Calculated properties

When reacted F2 (split into 2 × F (on Hf)) on surface-hydroxylated m-HfO₂(001) (7.6 OH_br/nm²) (coverage 0.95 per nm²) is calculated with r²SCAN on r²SCAN+rVV10 geometries (remark: other products may be lower), the vacuum-level shift upon adsorption (vs. the adsorbate-free surface) is 0.24 eV. We ran PBEsol ΔSCF on HSE06 geometries on an O atom (bonded to 1 H at 0.96 Å and 2 Hf at 2.11 to 2.19 Å; bonded to the added H; 2.3 Å into the amorphous HfO2 from the interface) at an O vacancy with added 2 H (charge +2; 1.4 Å into the amorphous HfO2 from the interface) in a stack of HfO2 on Si(001) (remark: atoms' shifts narrowly missed their lab check; one small model of the interface; the passivant doesn't stay bonded at the defect) and found that its ΔE_B(O 1s) relative to the same atom in the defect-free system is 2.38 eV, its initial-state part of the defect-induced O 1s BE shift (same atom, with vs. without the defect) is 1.71 eV and its screening part of the defect-induced O 1s core-level shift (same atom, with vs. without the defect) is 0.67 eV. When a T-phase (P4mm) PbZr₀.₅Ti₀.₅O₃ (001) layer between two grounded V (001) contacts (16 cation planes thick, ending in (Zr,Ti)O2 below and PbO above, ordered alloy, bcc V strained to fit the film, single domain) is calculated with r²SCAN+rVV10 (remark: not checked against measurements; the electrode is strained by up to 5.3%; an interface reacted; carriers spilled into the film in r2SCAN+rVV10, so barriers and fields reflect a pinned band edge, not the interface), the bias V_TE on the top electrode for degenerate ±P states (linear approximation) is -0.43 V. When the first intermediate in HCl-induced Al–As bond rupture in water for an AlCl₂(H₂O)–AsH₂ cluster representing AlAs (3 further explicit waters, etchant at 1 mol/L, its parts already together, a path on which the metal first binds the new group; at this point: with the bond whole and no new group other than water on the metal) is calculated with ωB97M-V/SMD//B3LYP-D4, the Al-As Wiberg bond order (bond to the leaving group) is 0.47, the partial charge on the central Al from IAO population analysis is 1.09 e and the net atomic charge of the leaving As from IAO population analysis is 0.29 e. We ran rev-vdW-DF2 on the reaction Ni(EtCp)2(g) + Si2H6(g) → NiSi2(s) + EtCpH(g) + cyclo[C(CHCH3)CHCHCHCH](g) + 3 H2(g) (EtCpH: 1-ethylcyclopentadiene) (remark: this method missed its lab check, putting depositions too far uphill) and found that its ΔE_elec of reaction is -1.28 eV, its Gibbs reaction energy at 200 °C, all gases at 1 bar each is -3.12 eV, its Gibbs reaction energy at 300 °C, all gases at 1 bar each is -3.46 eV and its Gibbs reaction energy at 400 °C, all gases at 1 bar each is -3.81 eV. When the surface reaction MoO₂I₂_ads → MoOI₂_ads + O_ads on Mo(110) with 10.7 × 10¹⁴ cm⁻² of preadsorbed NH (1.12 nm² cell) is calculated with rev-vdW-DF2 (remark: this method missed its lab check on clean surfaces' barriers; the saddle has no imaginary mode on a rigid slab; the layer rearranges into a higher form than its reference, and a lower one may exist), the E_TS relative to the gas-phase reactant is -2.66 eV and the TS energy shift, covered minus clean surface, gas-referenced is 3.19 eV. We ran r²SCAN+rVV10 on the reaction Si-N + HBr → Si-Br + H-N of one molecule with one Si-N bond in amorphous Si4O5N2 (at one 1.62 Å bond picked for a low transition state, with the attacked Si bonded to 4 N, and the leaving N to 2 Si at an angle of 142° to the bond, at the transition state) (remark: a learned potential made the glass; the highest of 2 saddles; the attacked bond doesn't fully break) and found that its partial charge of the attacked silicon from Bader analysis is 3.09 e, its Bader charge q(N) of the leaving atom is -2.22 e, its net Bader charge on the reacting molecule's Br is -0.18 e and its atoms-in-molecules (AIM) net charge of the transferred hydrogen is 0.19 e. When the band of the scissor of NH2 bonded to Si (2 modes per cell) at the reacting site before the step N-H* + SiMe3(NMe2) → N-SiMe3* + HNMe2 on β-Si₃N₄(101̄0) with 4.5 NH₂/nm² and 4.5 NH/nm² (1.3 nm² cell) is calculated with r²SCAN+rVV10 (remark: such values missed their lab check in r2SCAN+rVV10), the intensity-weighted mean harmonic frequency is 1585 cm⁻¹ and the harmonic frequency ω of the deuterated analog (D for H) is 1178 cm⁻¹.